Q: What does DD-PBE0 on HSE06 geometries give for the complex formed by interstitial H and Ti replacing Si (H$_{\mathrm{i}}$–Ti$_{\mathrm{Si}}$) in beta-silicon nitride (P6$_{3}$/m) (charge 0, spin 1/2, about Cs symmetry, nucleus: Si with 4 N at 1.67 to 1.74 Å, 3.2 Å from the atom with the most spin)?
A: The N↑ − N↓ in the atom's Voronoi cell is 0.007 electrons.

Q: What does HSE06 ΔSCF on r²SCAN+rVV10 geometries give for a C atom (in C4H13N2Zr; bonded to 3 H and N; C-N 1.44 Å) of the adsorbed product of the step O-Zr(NMe2)3* → O-ZrH(NMe2)2* + MeN=CH2 (earlier: Zr(NMe2)4 binds at O-H and loses NMe2 as HNMe2) on (101) face of alpha-cristobalite SiO$_{2}$ carrying 4.9 hydroxyls per square nanometre as single silanols (θ = 0.61 nm⁻²) (remark: its lab check passed, but had no case like this; the product may have lower forms)?
A: The C 1s binding energy (referenced to the vacuum level of the adsorbate-free surface, calibrated to one measured line) is 291.46 eV.

Task: estimate the r²SCAN+rVV10//rev-vdW-DF2 result for CH3C(CH2)CH2 adsorbed on Al-terminated RuAl(100) precovered with 1.9 tmm per nm² (1.07 nm² cell, tmm: trimethylenemethane) (remark: the same calculation in rev-vdW-DF2 missed its lab check on clean surfaces).
Answer: E$_{f}$ (vs. CH$_{4}$(g), H$_{2}$(g)) 2.87 eV and change in E$_{ads}$ with respect to the pristine surface (positive = less strongly bound) -0.02 eV

Task: estimate the RPBE on r²SCAN geometries result for antimony in place of an tantalum atom in amorphous Ta$_{2}$N (avg. over sites) (remark: not checked against measurements; a learned potential made the glass).
Answer: formation energy of the substitutional atom, bulk Sb and Ta references 2.24 eV